Simulation summary

According to HSEsol+SOC, AlGaCuAu [F-43m, #216] (remark: without LO-TO splitting) has a highest zone-center phonon frequency of 216 cm-1.
At the PBEsol level, Al4PtRu3 [Pmmm, #47] shows a density of states within about 0.2 eV of the Fermi level of 0.551 states/eV per atom, a shear modulus (Hill average) of 114.6 GPa, a Young's modulus (Hill average) of 292.5 GPa, a Poisson's ratio (Hill average) of 0.277, a longitudinal speed of sound in a polycrystal of 6.273 km/s and a transverse speed of sound in a polycrystal of 3.486 km/s.
At the GFN1-xTB (tight binding) level, γ-Ti3O5 (-1.2% uniaxial strain along [100]) shows a density of states within about 0.4 eV of the Fermi level of 1.373 states/eV per atom, an energy relative to the unstrained cell of 0.688 meV/atom and a uniaxial stress, positive in tension of -2.007 GPa.
According to HSE06, BiInSe2 [C2/c, #15] has a calculated band gap of 0.00 eV.
At the SCAN level, WN [P63mc, #186] (+1.6% biaxial strain in the (0001) plane, other dimensions held) shows a density of states within about 0.4 eV of the Fermi level of 0.356 states/eV per atom.
At the PBEsol level, hexagonal MoSi2 (remark: doubtful: the gap is so narrow that the bands may be crossed or inverted) shows a calculated smallest direct gap of 0.535 eV.
According to HSE06@PBE, Rb2AgLaCl6 [Fm-3m] (-0.75% biaxial strain in the (110) plane) has a calculated smallest direct gap of 5.533 eV.
At the PET-OMat-S (machine-learned potential) level, HgInLaTe3 [Cmcm, #63] shows a volume of 35.4 Å³/atom.
According to SevenNet-l3i5 (machine-learned potential), Ti2ScB6 [P6/mmm, #191] (remark: without LO-TO splitting) has a highest zone-center phonon frequency of 854 cm-1.
According to PBEsol, ScCsSe2 [R-3m] has an elastic constant C13 of 25.25 GPa, an elastic constant C33 of 91.86 GPa, an elastic constant C44 of 27.52 GPa, a Poisson's ratio (Hill average) of 0.247, a longitudinal speed of sound in a polycrystal of 3.929 km/s and a transverse speed of sound in a polycrystal of 2.276 km/s.
According to HSE06+D3, C8H4N2Se2 [P21/c, #14] (at 1.5 GPa) has a change in volume of -10.11 %.
At the r2SCAN level, Pd2Ni2Fe7Cu3 [P4mm, #99] (remark: doubtful: it includes the strain energy of another functional's geometry) shows a formation energy of 0.03 eV/atom.
At the HSE06 level, Ga3In2P5 [Cm, #8] (remark: doubtful: the k-mesh, or the interpolation on it, may be too coarse) shows a calculated band gap of 2.05 eV. In the lab, Ga0.6In0.4P (alloy, F-43m) shows a band gap of 1.85 eV (approximate, 30-35 nm film made by In ion implantation into GaP(111) and annealing).
At the MACE-MPA-0 (machine-learned potential) level, Lu4SbSe3 [I4/mmm, #139] shows a formation energy of -1.44 eV/atom.
According to evGW0@r2SCAN, Cd4GeSiO8 [P2/m] (+2.4% biaxial strain in the (010) plane, other dimensions held) has a calculated smallest direct gap of 1.730 eV.
At the r2SCAN level, Zr2S [P63/mmc] (at 2.5 GPa) shows a density of states within about 0.2 eV of the Fermi level of 0.382 states/eV per atom.
According to r2SCAN+rVV10, ScMn2Ga4 [I4/mmm] has a net magnetic moment of 0.77 μB/atom.
According to OFR2, La2Au6Al [P-3m1] (remark: doubtful: it includes the strain energy of another functional's geometry) has a formation energy of -0.71 eV/atom.
According to PBEsol, Mn3MoTe4 [P-43m, #215] (remark: doubtful) has a density of states within about 0.2 eV of the Fermi level of 0.993 states/eV per atom, a spin polarisation near the Fermi level of 5.25 % and a largest spin moment on one atom of 3.378 μB.
According to SevenNet-0 (machine-learned potential), rutile NiF2 [P42/mnm] has a lowest optical phonon at the zone centre (negative if imaginary) of 71.24 cm⁻¹.
According to rev-vdW-DF2, AuNiCr2 [P4/mmm, #123] (+1.2% uniaxial strain along [110]) has a density of states within about 0.4 eV of the Fermi level of 1.079 states/eV per atom and a largest spin moment on one atom of 2.146 μB.
At the vdW-DF3-opt1 level, TiMgF6 [R-3, #148] shows a volume of 12.7 Å³/atom.
At the HSE06 level, Ni2Co20FeMn [Amm2, #38] (remark: doubtful: it includes the strain energy of another functional's geometry) shows a formation energy of 0.05 eV/atom.
According to SevenNet-l3i5 (machine-learned potential), SnZrPb2O6 [Pm, #6] (+1.5% biaxial strain in the (001) plane) has an energy relative to the unstrained cell of 4.068 meV/atom and a mean in-plane stress, positive in tension of 2.883 GPa.
According to PBEsol, Pd2Ru3Sc6 [Immm, #71] has an elastic Debye temperature of 333.6 K.
At the r2SCAN+D3(BJ) level, W4Se5S3 [Cm, #8] (-0.75% uniaxial strain along [010]) shows an energy relative to the unstrained cell of 0.766 meV/atom and a uniaxial stress, positive in tension of -1.626 GPa.
According to rev-vdW-DF2, Hf2ZrSe4Te2 [P3m1, #156] has a density of states within about 0.2 eV of the Fermi level of 0.227 states/eV per atom.
According to PBEsol, SnIr6Hf [P4/mmm, #123] has a density of states within about 0.2 eV of the Fermi level of 0.765 states/eV per atom.
According to r2SCAN, Cu2MnHfS4 [I-42m] has a volume of 20.2 Å³/atom.
According to HSE06, HfSrBaS4 [Cmmm, #65] (+0.5% biaxial strain in the (001) plane) (remark: doubtful) has a hole mass (harmonic mean over directions) of 0.828 m_e.
According to PBEsol+DMFT, Co2YCaSi [Imm2, #44] (on the lattice of CaYCo2Ga) has a calculated band gap of 0.00 eV.
At the rMGGAC level, FeNaO6I [P312, #149] (at 5 GPa) shows a net magnetic moment of 0.22 μB/atom.